With r2SCAN+rVV10, we obtain for NaSnTeI [Pmm2] a volume of 33 Å3/atom.
With r2SCAN+rVV10, we obtain for Ba2HgTeO6 [I4/m] a volume of 15 Å3/atom.